First-principles data

r2SCAN predicts that HfSc2Pt2Ag3 (Amm2) has a longest distance from Hf to its first shell of neighbours of 2.716 Å. HSE06+D3 gives HfZrSeO5 (Pm) (-1% [010] uniaxial strain) a longest distance from Hf to its first shell of neighbours of 2.196 Å and a mean transverse strain of 0.327 %. r2SCAN predicts that AlWTiHf2N5 (Imm2) has a longest distance from Hf to its first shell of neighbours of 2.304 Å. r2SCAN predicts that cotunnite hafnium dioxide (Pnma) has a longest distance from Hf to its first shell of neighbours of 2.544 Å.